Simulation summary

monoclinic AlAsB3N3 [Pm] / r2SCAN / mean interatomic distance between boron and its 2 nearest neighbouring atoms 1.495 Å
monoclinic BC3Nb3Ta [Cm] / r2SCAN / mean interatomic distance between boron and its 2 nearest neighbouring atoms 1.764 Å / mean interatomic distance between carbon and its 2 nearest neighbouring atoms 2.105 Å